Calculated properties

Calculations on a neutral Sr monovacancy (12-fold site) in Au4Ga2Mg2Sr3 (P-3m1, No. 164) (relative to the pure elements, supercell of 33 atoms) with SevenNet-l3i5 (machine-learned potential) yield a formation energy E_f of 2.46 eV.
Calculations on a neutral Zr monovacancy in K2PtCl6-type Cl6Rb2Zr (relative to the pure elements, supercell of 36 atoms) with r2SCAN+D3(BJ) yield a formation energy E_f of 14.79 eV.
Calculations on a neutral Br monovacancy in BrCl (Cmcm, No. 63) (supercell size: 32 atoms, chemical potential limit: Br-rich) with rev-vdW-DF2 yield a formation energy E_f of 0.97 eV.
Calculations on a neutral W vacancy (site 2 of 2) in TiNbW2N4 (Pmm2) (32-atom cell, from the pure elements) with MS-PBEl (remark: doubtful: it includes the strain energy of another functional's geometry) yield a formation energy E_f of -1.49 eV.
With DFT-LDA, we obtain for a neutral interstitial O atom in C3Ta3W (R3m, No. 160) (relative to the pure elements, supercell of 28 atoms) (remark: doubtful: it includes the strain energy of another functional's geometry) a formation energy E_f of -3.96 eV.
Calculations on a neutral Cr monovacancy (14-fold site) in Cr3MoV4 (Pmmm, No. 47) (relative to the pure elements, supercell of 32 atoms) with r2SCAN meta-GGA yield a formation energy E_f of 2.88 eV.
With HSE06 hybrid DFT, we obtain for a neutral Ag monovacancy (site 1 of 3) in Ag4AlBa2Ga3 (C222, No. 21) (relative to the pure elements, supercell of 30 atoms) (remark: doubtful: it includes the strain energy of another functional's geometry) a formation energy E_f of 0.71 eV.
With GGA-PBEsol, we obtain for a neutral N monovacancy in CoLa2NNi (P4/mmm, No. 123) (relative to the pure elements, supercell of 30 atoms) a formation energy E_f of 3.78 eV.
With MACE-MPA-0 (machine-learned potential), we obtain for a neutral interstitial H atom in Si4TaZr5 (P4/m, No. 83) (relative to the pure elements, supercell of 30 atoms) a formation energy E_f of -0.78 eV.
Calculations on a neutral Ge monovacancy (site 1 of 5) in Ge11Sn (C222, No. 21) (supercell size: 24 atoms, chemical potential limit: Sn-rich) with GGA-PBEsol yield a formation energy E_f of 2.29 eV.
Calculations on a neutral Ti vacancy in MgTiPt6 (P4/mmm) (32-atom cell, from the pure elements) with OFR2 (remark: doubtful: it includes the strain energy of another functional's geometry) yield a formation energy E_f of 4.75 eV.
With HSE06 hybrid DFT, we obtain for a neutral Cu interstitial in SrPtH4 (Immm) (36-atom cell, from the pure elements) (remark: doubtful: it includes the strain energy of another functional's geometry) a formation energy E_f of 1.40 eV.
Calculations on a neutral Ga monovacancy in GaLi2Se4Tl (I-4, No. 82) (relative to the pure elements, supercell of 64 atoms) with GGA-PBEsol yield a formation energy E_f of 3.76 eV.
With AM05, we obtain for a neutral Ta monovacancy in a sheet of NiPdTaTe3 (relative to the pure elements, supercell of 36 atoms) (remark: doubtful: it includes the strain energy of another functional's geometry) a formation energy E_f of 3.23 eV.
With HSE06 hybrid DFT, we obtain for a neutral Ti antisite on the Ta site in Mo3TaTi2 (P3m1, No. 156) (relative to the pure elements, supercell of 36 atoms) (remark: doubtful: it includes the strain energy of another functional's geometry) a formation energy E_f of 0.23 eV.
With GGA-PBEsol, we obtain for a neutral In monovacancy in HfInMnS3 (Cmcm, No. 63) (relative to the pure elements, supercell of 36 atoms) (remark: not the ground state) a formation energy E_f of 0.23 eV.
Calculations on a neutral Zn monovacancy in MgNbZn2 (P4/mmm, No. 123) (relative to the pure elements, supercell of 32 atoms) with GGA-PBEsol yield a formation energy E_f of 1.39 eV.
With PET-MAD-S 1.6 (machine-learned potential), we obtain for a neutral Nb monovacancy (site 2 of 4) in Nb15Ti (Pm-3m, No. 221) (supercell size: 32 atoms, chemical potential limit: Nb-rich) a formation energy E_f of 2.68 eV.
With GGA-PBEsol, we obtain for a neutral Sc monovacancy in AgPdSc (Cmcm, No. 63) (relative to the pure elements, supercell of 36 atoms) a formation energy E_f of 2.81 eV.
With vdW-DF3-opt2, we obtain for a neutral P monovacancy in B6N5P (Pmm2, No. 25) (relative to the pure elements, supercell of 48 atoms) (remark: doubtful: it includes the strain energy of another functional's geometry) a formation energy E_f of 0.61 eV.
Calculations on a neutral Pd antisite on the Pt site (site 5 of 5) in PdPt14Ru (P4/mmm, No. 123) (relative to the pure elements, supercell of 32 atoms) with r2SCAN meta-GGA yield a formation energy E_f of -0.04 eV.
Calculations on a neutral Ca vacancy in SrCaIr2Si2 (P4mm) (24-atom cell, from the pure elements) with optB86b-vdW (remark: doubtful: it includes the strain energy of another functional's geometry) yield a formation energy E_f of 2.45 eV.
Calculations on a neutral Ti antisite on the vanadium site (site 2 of 2) in MoN4TiV2 (P3m1, No. 156) (relative to the pure elements, supercell of 32 atoms) with PET-MAD-S 1.6 (machine-learned potential) yield a formation energy E_f of -1.09 eV.
With DFT-LDA, we obtain for a neutral Pd-on-Ta antisite in Ta2VPd9 (P4/mmm) (24-atom cell, from the pure elements) (remark: not the ground state; doubtful: it includes the strain energy of another functional's geometry) a formation energy E_f of 0.19 eV.
Calculations on a neutral Ti antisite on the Nb site in AlNb2Ru4Ti (R-3m, No. 166) (relative to the pure elements, supercell of 32 atoms) with r2SCAN meta-GGA yield a formation energy E_f of -1.25 eV.
With r2SCAN+D4, we obtain for a neutral Si monovacancy (site 2 of 4) in AlSi5Sr4Zn2 (P-6m2, No. 187) (relative to the pure elements, supercell of 36 atoms) a formation energy E_f of -0.22 eV.
With r2SCAN meta-GGA, we obtain for neutral interstitial Bi in AsAuBi (P2_13, No. 198) (relative to the pure elements, supercell of 24 atoms) a formation energy E_f of 2.78 eV.
Calculations on a neutral Pd monovacancy in La4PdRh (P4/mcc, No. 124) (relative to the pure elements, supercell of 24 atoms) with HSE06 hybrid DFT (remark: doubtful: it includes the strain energy of another functional's geometry) yield a formation energy E_f of 2.10 eV.
With rVV10, we obtain for neutral interstitial I in CdI6Sn2 (C2/m, No. 12) (relative to the pure elements, supercell of 27 atoms) (remark: doubtful: the cell, or its vacuum, may be too small for this result) a formation energy E_f of 0.66 eV.
Calculations on a neutral Sn monovacancy in In3Sn (P4/mmm, No. 123) (supercell size: 32 atoms, chemical potential limit: In-rich) with DFT-LDA (remark: doubtful) yield a formation energy E_f of 0.39 eV.
Calculations on a neutral K monovacancy in KRbSe5 (Cm, No. 8) (relative to the pure elements, supercell of 28 atoms) with GGA-PBEsol yield a formation energy E_f of 2.67 eV.
Calculations on a neutral Si monovacancy (next to 9 Mo and 1 Ni) in Mo9NiSi6 (C2, No. 5) (relative to the pure elements, supercell of 32 atoms) with SOGGA11 (remark: doubtful: it includes the strain energy of another functional's geometry) yield a formation energy E_f of 2.34 eV.